First-principles data

formula  space group  case  method  remark  result
Ru adatom on free-standing 1H-phase MoS$_{2}$ monolayer under 6% biaxial tension with a top-face and a bottom-face S vacancy placed as close as possible  -  -  r2SCAN+rVV10  not checked against measurements; assumes that the spin changes freely; leaving the opening costs more  permeation barrier across the sheet, referenced to the landing site 0.49 eV; out-of-plane migration barrier through the layer, starting at the deepest site 0.57 eV
Nb(N(CH$_{3}$)$_{2}$)2 adsorbate on the Si-terminated NbSi$_{2}$(10$\bar{1}$2) slab  -  -  rev-vdW-DF2  -  closest Nb(ads)–Si(surf) contact 2.52 Å; minimum Nb(ads)-Nb(surf) bond distance 3.17 Å; closest N(ads)–Si(surf) contact 1.85 Å; intramolecular Nb–N bond length of the adsorbed species 2.43 Å; longest carbon-nitrogen bond length in the adsorbate 1.48 Å
bare Si(100) in the p(2×2) buckled-dimer reconstruction  -  surface Si atom (bonded to 3 Si, and to C of the adsorbate; 0.2 Å below the adsorbate-free surface's top heavy atom) beside reacted SiMe3(OMe) (split into C3H9OSi (on Si) and CH3 (on Si)), 0.85 nm⁻² coverage  r2SCAN ΔSCF on r2SCAN+rVV10 geometries  its lab check passed, but had no case like this; other products may be lower  Si 2p3/2 binding energy (referenced to the vacuum level of the adsorbate-free surface, calibrated to one measured line) 104.26 eV; silicon 2p3/2 core-electron binding energy shift (ΔCEBE) from the same level in the substrate 0.01 eV; initial-state part of BE(Si 2p3/2) − BE(substrate Si 2p3/2) -0.24 eV; final-state component of the Si 2p3/2 CLS (referenced to the substrate line) 0.25 eV
Si–O hydrolysis of SiF$_{3}$-OPO(OH)$_{2}$ (PSG cluster model) in pure water  -  neat H₂O, associative path, 3 added explicit H₂O  PBE0-D3(BJ)/SMD//B3LYP-D4  this method missed its lab check  effective activation Gibbs energy at 25 °C (maximum rise above the lowest preceding minimum, reactants included) 20.8 kJ/mol; log10 of the per-bond transition state theory rate in s⁻¹ at 25 °C in pure H2O 9.1
a-InGaZnO$_{4}$  -  O atom (bonded to 1 In, 1 Ga and 2 Zn; 3.61 Å from the defect) at interstitial H (charge +1; as a hydroxyl; nearest metals Ga at 2.4 Å, In at 2.6 Å, Ga at 2.8 Å, Ga at 2.9 Å and Zn at 3.0 Å)  r²SCAN  not checked against measurements; a learned potential made the glass; includes a lasting rearrangement of the glass; without the cell's charged background, about 0.2 eV higher per unit of positive charge; with the core hole its sign may differ  O 1s binding energy shift without final-state effects, relative to the O average in the defect-free film -0.12 eV; O 1s binding energy shift without final-state effects, relative to the same atom in the absence of the defect 0.04 eV
the reaction Mo(CH2CHCH2)4(g) + 2 CH3CH(CH3)OH(g) → Mo(s) + 2 CH3C(CH3)O(g) + 4 CH3CHCH2(g)  -  -  RPBE//rev-vdW-DF2  this method missed its lab check, putting depositions too far uphill  ΔE$_{elec}$ of reaction -2.18 eV; Gibbs free energy of reaction at 200 °C and 1 bar partial pressure of each gas -5.53 eV; Gibbs free energy of reaction at 300 °C and 1 bar partial pressure of each gas -6.17 eV; Gibbs free energy of reaction at 400 °C and 1 bar partial pressure of each gas -6.80 eV
monoclinic HfO2  P21/c  Br on O's site, in its lowest form at each charge  HSE06  not checked against measurements  thermodynamic transition level ε(+3/+1) relative to the valence band maximum at a hydrostatic volumetric strain of -1.5% 0.872 eV; thermodynamic transition level ε(+3/+1) relative to the valence band maximum at a hydrostatic volumetric strain of +1.5% 0.973 eV; CTL (+3/+1) referenced to the valence band edge, -2% in-plane biaxial strain on (001) 1.061 eV; CTL (+3/+1) referenced to the valence band edge, +2% in-plane biaxial strain on (001) 0.865 eV; Fermi level above E$_{V}$ at which the stable charge state changes between +3 and +1, at -1% strain under uniaxial stress along [100] 0.909 eV; Fermi level above E$_{V}$ at which the stable charge state changes between +3 and +1, at +1% strain under uniaxial stress along [100] 0.932 eV
gas-phase dissociative ionization e⁻ + SnMe2(OMe) → SnMe(OMe) + CH3⁺ + 2 e⁻  -  -  PBE0-D3(BJ)//ωB97X-D3(BJ)  not checked against measurements  reaction threshold energy from thermochemistry at 0 K 11.27 eV
SiMe3(NMe2) adsorbed on fluorinated wurtzite ZnO(10-10), with 11.9 F per nm²  -  molecularly adsorbed at 0.75 per nm²  RPBE-D3//r2SCAN+rVV10  not checked against measurements; the surface is metastable, as it has a lower form; a bond of the surface opens  ΔE$_{ads}$ (negative means binding) -1.48 eV
low-cristobalite SiO$_{2}$(101) with 4.9 single silanol groups per square nanometre  -  reaction O-Zr(NMe2)3* → O-ZrH(NMe2)2* + MeN=CH2 (β-hydride elimination; following O-H* + Zr(NMe2)4 → O-Zr(NMe2)3* + HNMe2; the grafted Zr is bonded to one O and one OH of the surface), surface supercell of 1.63 nm²  r2SCAN+rVV10  -  Bader partial charge of the reacting zirconium atom at the transition state 2.46 e; Bader partial charge of the reacting nitrogen atom at the transition state -1.31 e; Bader partial charge of the reacting carbon atom at the transition state 0.69 e; Bader partial charge of the reacting hydrogen atom at the transition state -0.50 e
NiAl  Pm$\bar{3}$m  randomly distributed substitutional Ni on Al sites, mean over directions with stationary atoms, defect-to-lattice-site ratio 11.8:100, or 24% of the aluminum positions  LDA + Kubo-Greenwood on PBEsol geometries  not checked against measurements; a cell changed shape, which a film might not allow  residual electrical resistivity 34.2 uOhm cm; ρ$_{res}$/c (c = defect concentration) 2.9 μΩ cm per % of sites
bixbyite In2O3  Ia-3  interstitial F next to interstitial H, charge +1, spin 1/2, about C1 symmetry, nucleus: H with 1 O at 0.98 Å, part of the defect, 7.44 Å from the atom with the most spin  DD-PBE0 on HSE06 geometries  the defect's images may have set the spin's place  ¹H Fermi contact coupling -0.04 MHz; ¹H dipolar hyperfine coupling T (A∥ = a$_{iso}$ + 2T) 0.39 MHz; spin density integrated over the atom's Voronoi cell 0.000 electrons
non-crystalline In–Ga–Zn oxide with [In]:[Ga]:[Zn] = 3:1:1  -  O atom (neighbours Ga at 1.91 Å (which has 4 O), In at 2.16 Å (5 O), In at 2.18 Å (6 O), In at 2.33 Å (6 O); 2.5 Å from the defect) at an O vacancy (charge 0; the missing O was bonded to 3 In and 1 Ga; nearest metals In at 2.1 Å, In at 2.1 Å, Ga at 2.2 Å, In at 2.4 Å and In at 2.6 Å), spectral broadening 1 eV, measured ZnO peak used as the energy calibration standard  r2SCAN with half a core hole  such values missed their lab check; a learned potential made the glass; it may ionize in a larger cell  leading-edge position of the O K-edge XAS at σ$_{abs}$ = 0.25 Mb 531.52 eV; centre of gravity of the oxygen K-edge X-ray absorption spectrum over 528–548 eV 538.53 eV; 1st peak energy in O K-XANES (of 4 peaks) 534.2 eV; energy of the 2nd of 4 peaks in the O K-edge XANES 538.4 eV; energy of the 3rd of 4 peaks in the O K-edge XAS spectrum 540.2 eV; O K-edge XAS peak position (4th of 4 peaks) 546.0 eV
non-crystalline In–Ga–Zn oxide with [In]:[Ga]:[Zn] = 2:1:1  -  O atom (bonded to 2 In, 1 Ga and 1 Zn at 1.90 to 2.40 Å), melt-quench model no. 7, without defects  HSE06 on r2SCAN geometries  such values missed their lab check; a learned potential made the glass  ¹⁷O quadrupole coupling constant (C_Q) 2.94 MHz
dissociation of MoO$_{2}$Br* into MoO$_{2}$* and Br* on Si-terminated hexagonal MoSi$_{2}$(10$\bar{1}$1)  -  -  harmonic transition-state theory on RPBE//rev-vdW-DF2  the surface itself rearranges  common logarithm of the rate constant of the back reaction in s⁻¹ per site, at 300 °C and unit coverages 7.9
SiF$_{2}$N(CH$_{3}$)$_{2}$* → SiFN(CH$_{3}$)$_{2}$* + F* step on the Ni-terminated δ-Ni$_{2}$Si(100) slab (axes b < a < c)  -  -  r2SCAN+rVV10//rev-vdW-DF2  the same calculation in rev-vdW-DF2 missed its lab check  forward barrier E$_{a}$,fwd, referenced to the adsorbed reactant 1.12 eV